| formula | system | functional | remark | r(Cl-Ge) [angstrom] | length of the Cl-Zn bond to the adsorbed species [angstrom] |
|---|---|---|---|---|---|
| Si0.5Ge0.5(100)-(2×1), with one Cl on each dimer atom | surface Cl atom (bonded to Ge, and to Zn of the adsorbate; 0.1 Å above the adsorbate-free surface's top heavy atom) beside reacted ZnEt2 (split into C2H5ClZn (with Cl from the slab, on Cl) and C2H5 (on Ge)), coverage 0.82 per nm² | r2SCAN+rVV10 | one random arrangement of the alloy; other products may be lower | 2.23 | 2.62 |